Simulation summary

HSE06 hybrid DFT predicts that Sm3TmO6 [Ia-3] has a volume of 15.7 Å³/atom.

r2SCAN meta-GGA gives O2PbRb2 [P-1] a volume of 25.3 Å³/atom.

r2SCAN+rVV10 gives HfSTe [P3m1] a volume of 26.6 Å³/atom.

r2SCAN meta-GGA predicts that PtBi3 [Im-3] has a volume of 30.4 Å³/atom.